compound & space group & system & experimental value & method & remark & ionization energy [eV] \\
\hline
Al2Ge2O7 & C2/c & (001) surface, 13.7 Å film & - & HSE06@PBE & - & 9.2 \\
Ba2HgO2Br2 & C2/m & (010) surface, 4.2 Å film & - & HSE & - & 6.9 \\
hexagonal CsMnBr3 (cesium manganese tribromide) & P6_3/mmc & (10-10) surface plane, 6.5 Å film & - & HSE & not the ground state & 5.9 \\
1T-hafnium diselenide & P-3m1 & 2D sheet, 2 layers & - & PBE0@PBE & - & 6.4 \\
triclinic Sb2 Se1 Te2 & P-1 & 2D sheet, 2 layers & - & HISS+SOC & - & 5.2 \\
wurtzite aluminum arsenide(11-20) slab & - & 6.0 Å film & AlAs (F-43m): ionisation energy 6 eV & GGA-PBEsol & - & 5.5 \\
Ba3In2Bi4 & - & (010) film, about 7 Å thick (on the ordered crystal's own axes), with Al for the outermost In & - & GGA-PBEsol & - & 3.2 \\
trigonal Br6 Na1 Rb1 Te1(11-20) slab & P312 & 14.7 Å film & - & HSE & - & 6.7 \\
RhNbO4 & - & (001) film, about 13 Å thick (on the ordered crystal's own axes), with S for the outermost O & - & HISS+SOC & - & 6.8 \\
CdZn4Se2Te3 & Cm & (010) surface, 6.3 Å film & - & HSE & - & 5.9 \\
Cl2 H1 Rb3 & - & (11-20) slab, about 9 Å thick ({110} on the underlying cubic axes), with Cs for the outermost Rb & - & HSEsol & - & 4.3 \\
LiNbO3-type magnesium metatitanate(11-20) slab & R3c & 10.1 Å film & - & r²SCAN & - & 7.3 \\
tetragonal AcOCl (actinium oxychloride) & P4/nmm & (100) surface plane, 10.5 Å film & - & GGA-PBEsol & - & 5.1 \\
Cl2 Se2 Zr1 & - & F replacing Cl in a sheet, 25% F & - & r²SCAN & doubtful & 6.1 \\
monoclinic calcium tin selenide (CaSn2Se3) & C2/m & (010) surface plane, 19.0 Å film & - & GGA-PBEsol & - & 4.8 \\
monoclinic calcium magnesium fluoride (CaMgF4) & C2/c & (110) surface plane, 9.6 Å film & - & GGA-PBEsol & - & 7.3 \\